{"compound": "Al3Hf", "space_group": "I4/mmm", "system": "free-standing (112) slab, 1.41 nm thick,, Al3Ti-type (D0₂₂), 6 atomic layers, at 300 K, current direction [1-10]", "method": "PBEsol + non-self-consistent spin-orbit coupling on rescaled r2SCAN geometries", "remark": "not checked against measurements", "G_ball/W (ΔEF = -0.2 eV) [G₀/nm]": 5.33, "G_ball/W (ΔEF = -0.1 eV) [G₀/nm]": 5.64, "G_ball/W (ΔEF = +0.1 eV) [G₀/nm]": 6.01, "G_ball/W (ΔEF = +0.2 eV) [G₀/nm]": 5.65}
{"compound": "Br-terminated Ge(100)-(2×1) (one Br per dimer atom)", "system": "etch step (*Ge)2(*GeBr)GeBr + Br2(g) → (*Ge)(*GeBr)GeBr2 + *GeBr (Br2 breaking the Ge-Ge back bond), simulation cell of 1.28 nm²", "method": "r2SCAN+rVV10", "remark": "its k-points omit Γ, so the gap may be too wide", "highest occupied orbital energy of the initial slab on the absolute vacuum scale [eV]": -6.04, "slab conduction band minimum (CBM) including surface states, relative to vacuum, before reaction [eV]": -4.78, "highest occupied energy level of the slab relative to vacuum after the reaction step and removal of any gaseous product [eV]": -6.10, "E_LUMO − E_vac of the slab (after the step, any gaseous product desorbed) [eV]": -4.96}
{"compound": "Pca2₁ HfO2 with 6.25% Na on cation sites, compensated by vacancies on 4.69% of O sites", "system": "mechanically free, single Hf30Na2O61 SQS, monodomain, long axis as 1, polarization as 3, sign of P taken from the fluorite reference", "method": "r2SCAN+rVV10", "clamped-ion elastic modulus C33 [GPa]": 449}
{"compound": "Zr atom inserted into amorphous Pd80Si20", "system": "seeded in the largest open-volume sites and relaxed, site-averaged", "method": "r2SCAN meta-GGA", "remark": "a learned potential made the glass", "net Bader charge on Zr at the saddle point of the lowest-barrier jump [e]": 1.81, "Bader atomic volume of Zr at the saddle point of the lowest-barrier jump [Å^3]": 12.6, "magnetic moment of Zr at the saddle point of the jump with the lowest migration barrier [μB]": 0, "distance between Zr and the closest neighboring atom at the saddle point of the lowest-barrier jump [Å]": 2.54}
{"compound": "m-ZrO2", "system": "Mo dopant on a Zr site, charge 0, spin 1, about C1 symmetry, nucleus: O with 1 Mo at 2.05 Å and 2 Zr at 2.06 to 2.13 Å, 2.05 Å from the atom with the most spin", "method": "HSE06 hybrid DFT", "smallest-magnitude principal value of the ¹⁷O hyperfine tensor [MHz]": 2.13, "¹⁷O A-tensor eigenvalue of intermediate magnitude [MHz]": -4.32, "oxygen-17 hyperfine interaction tensor eigenvalue farthest from zero [MHz]": 7.23, "core-polarization contribution to the ¹⁷O isotropic hyperfine coupling constant [MHz]": 2.63}
{"compound": "the gas-phase protolysis WOF4 + (CH3)2NNH2 → WO(CH3N(CH3)NH)F3 + HF", "method": "PBE0-D3(BJ)//ωB97X-D3(BJ)", "remark": "the same calculation in ωB97M-V missed its lab check on activation energies; the saddle lies below the separated products", "enthalpy of the singlet transition state relative to the separated reactants at 298 K [kJ/mol]": -20.3}
{"compound": "the 180° domain wall on (010) in polar orthorhombic (Pca21) Hf0.875Zr0.125O2", "system": "with the tetragonal pattern reversed and the polar layers in register, which is locally Pbca, one random arrangement of 168 sites", "method": "HSE06 on r2SCAN+rVV10 geometries", "remark": "not checked against measurements", "EDW [mJ/m²]": -20}
{"compound": "aqueous H2O2/HF oxidation of the Si-H bond, with Si(OSiH3)2(SiH3)-H as a cluster model of the native oxide of silicon", "system": "cluster + 3 explicit waters, 1 mol dm⁻³ etchant as a preassociated complex, competing non-lowest path, single-step oxidation", "method": "r2SCAN-D4/SMD//B3LYP-D4", "remark": "this method missed its lab check", "Δ‡G at 25 °C (greatest increase from the reactants or any preceding local minimum) [kJ/mol]": 87.8}